{"formula": "TiO₂:Al (rutile, 2 Al_Ti + 1 V_O in 8 f.u.)", "case": "lowest-energy configuration found, (101) film coherently strained to MoO₂, space group P1", "xc": "PBEsol", "remark": "not checked against measurements", "lowest Γ-point optical phonon frequency (23-atom cell, no LO-TO splitting) [cm-1]": 69, "highest zone-centre optical phonon frequency in the 23-atom cell without LO-TO splitting [cm-1]": 844}
{"formula": "clean Mo(110)", "case": "C atom (in C10H14CuO4; bonded to H and 2 C, and to Mo of the surface) of the adsorbed product of the step Cu(acac)2 → Cu(acac)* + acac*, 0.89 nm⁻² coverage", "xc": "RPBE ΔSCF on r2SCAN+rVV10 geometries", "remark": "its lab check passed, but had no case like this; the product may have lower forms", "C 1s XPS peak position on a Fermi-referenced binding-energy scale calibrated with one measured line [eV]": 284.17}
{"formula": "InGaZnO₄ in a low-density amorphous state at 5.53 g/cm³", "case": "Ga atom (bonded to 4 O; 3.98 Å from the defect) at an O vacancy holding one H (charge -1; as H on metal; the missing O was bonded to 3 In and 1 Ga; nearest metals Ga at 1.9 Å, In at 2.6 Å, In at 2.7 Å, In at 3.1 Å and Ga at 3.2 Å)", "xc": "r2SCAN", "remark": "such values missed their lab check; a learned potential made the glass; metals trap two of the electrons, and in HSE06 such forms are almost never as stable as charge +1; includes a lasting rearrangement of the glass; the sign means little, as η is near 1", "C_Q(⁷¹Ga) [MHz]": -21.1, "EFG asymmetry parameter η": 0.99}
{"formula": "amorphous mixed oxide of indium, gallium and zinc in the atomic proportions 4:2:3", "case": "O atom (bonded to 1 In and 3 Zn; 3.74 Å from the defect) at interstitial H (charge -1; as H on metal; nearest metals In at 1.8 Å, Ga at 2.3 Å, Ga at 2.7 Å, Zn at 2.8 Å and Zn at 3.0 Å)", "xc": "HSE06 on r2SCAN geometries", "remark": "such values missed their lab check; a learned potential made the glass; usually not the lowest form at this charge", "NQCC C_Q for ¹⁷O [MHz]": 2.06}
{"formula": "heavily tellurium-doped 3C-SiC (F-43m, doping concentration 3.0×10²¹ cm⁻³, 6.25% C-site substitution)", "case": "periodic neutral impurities, r2SCAN lattice of the undoped host, spin-orbit coupling neglected", "xc": "TASK on r2SCAN geometries", "remark": "the same calculation in HSE06 missed its lab check", "Drude effective mass of the dopant-free host with as many conduction electrons, modelled with rigid bands [m0]": 0.434, "ħω_p (unscreened, undoped host in the RBA, equal electron density) [eV]": 4.39}
{"formula": "near-interface H interstitial in SiO₂/Si(111)", "case": "9.0 Å into the Si from interface 2, bonded to 2 Si at charge +1, bonded to 1 Si at charge -1, Fermi level at the VBM of Si, against H2 molecules", "xc": "HSE06", "remark": "one site in one model; not checked against measurements", "formation energy (q = +1) [eV]": 0.86, "formation energy (q = 0) [eV]": 1.84, "formation energy (q = -1) [eV]": 2.48}
{"formula": "β-Ga₂O₃", "sg": "No. 12", "case": "Ag dopant on a Ga site, Ga site type: 6 × O at mean 2.00 Å, spin polarization 2 μB at q = 0 and 1 μB at q = -1", "xc": "r2SCAN", "generalized coordinate change ΔQ, charge states 0/-1 [amu^½ Å]": 1.98, "maximum atomic displacement between charge states 0 and -1 [Å]": 0.24}
{"formula": "plasma-free ALD of Ru metal on Ru(101̄5) with bis(cyclopentadienyl)ruthenium(II) and CH₃OH", "case": "doses: 10 Pa for 2 s then 100 Pa for 10 s, with 5 s purges", "xc": "a mean-field microkinetic model on RPBE//rev-vdW-DF2 (worse than guessing on published processes)", "remark": "this model missed its lab check; every site acts as a step edge in the model; the precursor already loosens a ligand as it lands; the model has no sink for the precursor's carbon, so any that stays limits growth; no growth of Ru, with solid C favoured; that may be false, as this functional puts deposition too far uphill", "net Ru gain per ALD cycle at a substrate temperature of 100 °C [atoms/nm²]": 0.00, "net Ru gain per ALD cycle at a substrate temperature of 200 °C [atoms/nm²]": 0.00, "net Ru gain per ALD cycle at a substrate temperature of 300 °C [atoms/nm²]": 0.00, "net Ru gain per ALD cycle at a substrate temperature of 400 °C [atoms/nm²]": 0.00}
{"formula": "ZrCl adsorbed on Si-terminated ZrSi2(021) (axes c < a < b)", "xc": "r2SCAN+rVV10//rev-vdW-DF2", "remark": "the same calculation in rev-vdW-DF2 missed its lab check", "reaction energy of formation from solid zirconium, gaseous HCl and gaseous H₂ [eV]": -2.97}
{"formula": "reaction Ir(acac)(CO)2(g) + 1/2 BH3(g) → Ir(s) + 1/2 BH2OC(CH3)(CHC(CH3)(O))(g) + 2 CHCOH(g) + 1/2 CO2(g)", "case": "acac: acetylacetonate", "xc": "optB88-vdW//rev-vdW-DF2", "remark": "this method missed its lab check, putting depositions too far uphill", "ΔEel for the reaction [eV]": 4.22, "Gibbs free energy change at 200 °C for gaseous reactants and products each at 1 bar [eV]": 2.92, "Gibbs free energy change at 300 °C for gaseous reactants and products each at 1 bar [eV]": 2.67, "Gibbs free energy change at 400 °C for gaseous reactants and products each at 1 bar [eV]": 2.42}
{"formula": "methylated amorphous SiO2 (a model of SiOCH), with 2.8 Si-CH3 and 1.4 OH per nm²", "case": "reaction CoCp(CO)2 → Co(C5H5)(CO)* + CO (CoCp(CO)2 = dicarbonyl(cyclopentadienyl)cobalt), 1.45 nm² cell", "xc": "ωB97M-V//r2SCAN+rVV10", "remark": "r2SCAN+rVV10 missed its lab check on barriers; one patch of a glass that a learned potential made; the slab may have a lower form", "reaction barrier from the adsorbed state [eV]": 1.85, "ETS − E(separated reactants) [eV]": 1.03}
{"formula": "bare Rh(111)", "case": "surface Rh atom (bonded to 9 Rh, and to Se of the adsorbate; 0.1 Å above the adsorbate-free surface's top heavy atom) beside reacted H2Se (split into Se (on Rh) and 2 × H (on Rh)), coverage 1.01 per nm²", "xc": "PBEsol ΔSCF on r2SCAN+rVV10 geometries", "remark": "its lab check passed, but had no case like this; other products may be lower", "Rh 3d5/2 XPS peak position on a Fermi-referenced binding-energy scale calibrated with one measured line [eV]": 307.05, "Rh 3d5/2 BE shift from the substrate signal [eV]": -0.16}
{"formula": "surface dissociation step Al(CH₂CHCH₂)Cl* + * → Al(CH₂CHCH₂)* + Cl* on Al/Ni-terminated NiAl(110)", "xc": "r2SCAN+rVV10//rev-vdW-DF2", "remark": "this method puts whole depositions too far uphill", "reaction energy at infinite separation of the adsorbed species [eV]": 0.47}
{"formula": "the aqueous cleavage of the Si-N bond of Si(OSiH3)2(OH)-NHSiH3 (a cluster model of silicon oxynitride) by HF", "case": "3 further explicit waters, etchant at 1 mol/L, associative path", "xc": "LC-ωPBE-D3(BJ)/SMD//B3LYP-D4", "remark": "this method missed its lab check; in ωB97M-V/SMD it lies below a neighboring minimum, so is no barrier from that side", "free energy of the hydrogen-transfer transition state TS2 with respect to the isolated reactants at 25 °C [kJ mol⁻¹]": 46.2}
{"formula": "β-Si₃N₄(101̄0) slab terminated by 4.5 NH₂ and 4.5 NH per square nanometer of surface", "case": "Hf atom (in Cl3Hf; bonded to 3 Cl, and to 2 N of the surface) of the adsorbed product of the step N-H* + HfCl4 → N-HfCl3* + HCl, 0.76 nm⁻² coverage", "xc": "r2SCAN on r2SCAN+rVV10 geometries", "remark": "the product may have lower forms; less sure, as electrons probably drifted into a level that the hole pulls down", "Hf Bader charge (core-hole state, incl. hole charge) [e]": 2.40, "extra electrons in the adsorbate's Bader volumes with the core hole relative to the ground state (overestimate of charge transfer)": 0.49}
{"formula": "gaseous SiMe2(NH2)", "case": "name: amidodimethylsilicon", "xc": "ωB97M-V//ωB97X-D3(BJ)", "Si 3p character of the added electron's orbital in the geometry-optimised anion [%]": 57, "Si 3s character of the added electron's orbital in the geometry-optimised anion [%]": 20, "H 1s character of the added electron's orbital in the geometry-optimised anion [%]": 10, "C 2p character of the added electron's orbital in the geometry-optimised anion [%]": 5, "share of the attached electron's orbital in the relaxed anion not accounted for by the isolated atoms' occupied shells [%]": 4, "root-mean-square orbital radius r_rms of the excess electron (relaxed anion) [Å]": 1.9}
{"formula": "a single Ru adatom on W(110) with Mo in a quarter of its top layer", "xc": "RPBE", "remark": "not checked against measurements; the added element's arrangement is assumed", "adatom migration barrier for hopping in the most favorable direction [eV]": 0.930}
{"formula": "HfZrO₄", "sg": "No. 65", "case": "B dopant on a Hf site, atoms exchanged with reservoirs of the pure elements", "xc": "HSE06", "remark": "a hybrid suits this metal reservoir poorly; not checked against measurements", "defect formation energy at mid-gap [eV]": 6.16, "equilibrium charge state for a mid-gap Fermi level [e]": -1, "formation energy E_f of the defect with charge -1 for a Fermi level at the top of the valence band [eV]": 8.82}
{"formula": "gaseous Pt(acac)Cl", "case": "acac: acetylacetonate", "xc": "ωB97X-D3(BJ)", "net dipole moment [D]": 5.16}
{"formula": "cyclo-CH(SiH₃)CHCHCHCH adsorption structure on CoSi₂(110) with Co/Si surface termination", "xc": "r2SCAN+rVV10//rev-vdW-DF2", "remark": "the same calculation in rev-vdW-DF2 missed its lab check", "ΔE_ads (negative for stable adsorption) [eV]": -1.70, "energy of formation from SiH₄(g), CH₄(g) and H₂(g) [eV]": 5.06}
{"formula": "Cl-passivated Si(001)-2×1", "case": "band of the symmetric Ge-H stretch of GeH3 bonded to Ge (one mode per cell) at the reacting site after the step GeH4(g) + Cl* → GeH3* + HCl(g) (at a surface Ge atom next to Si), 2.4 nm² per periodic cell", "xc": "r2SCAN+rVV10", "remark": "the product may have lower forms", "average bond length for the stretching mode [Å]": 1.523, "bond-projected interatomic force constant in Cartesian coordinates [eV/Å²]": 16.3}
{"formula": "H-precovered In₀.₂₅Ga₀.₇₅N(0001), reaction site excepted", "case": "reaction NH2* + H* → NH3(g) (recombinative desorption) at two neighbouring top atoms (Ga-NH2 and Ga-H), 75% H coverage of the top-layer atoms, lateral cell area 1.11 nm²", "xc": "HSE06-D3(BJ)//r2SCAN+rVV10", "remark": "not checked against measurements; one random arrangement of the alloy", "ΔE_rxn (separated products) [eV]": 2.66, "ΔEr to the adsorbed product state, prior to desorption [eV]": 0.88, "ΔE_des of the gaseous product [eV]": 1.78}
{"formula": "monoclinic HfO2", "sg": "P21/c", "case": "Fe on Hf's site, charge 0, spin 2, about C1 symmetry, nucleus: Fe with 6 O at 1.82 to 2.26 Å, part of the defect and with the most spin", "xc": "PBEsol on HSE06 geometries", "remark": "transition-metal guests' couplings missed their lab check; the ground state is unsure; the orbital term is left out, and may be large", "A_iso(⁵⁷Fe) [MHz]": -13.9, "⁵⁷Fe dipolar hyperfine parameter A_dip (A∥ = A_iso + 2A_dip) [MHz]": 3.44}
{"formula": "polar orthorhombic (Pca21) Hf0.5Zr0.5O2 with Ti on 6.25% of the cation sites", "case": "clamped to the polar phase's (111) plane at 0% biaxial strain, in its own lowest orientation, one quasi-random Hf15Zr15Ti2O64 cell", "xc": "r2SCAN", "remark": "not checked against measurements", "shortest lattice parameter of the pseudocubic cell [Å]": 5.029, "intermediate pseudo-cubic cell parameter [Å]": 5.062, "longest edge of the pseudocubic cell [Å]": 5.266}